With r2SCAN+U, we obtain for Tm3CS2 [Immm, No. 71] an energy of the trivalent state relative to the divalent state of -1.82 eV per ion and a divalent-to-trivalent volume collapse of 15.3 %.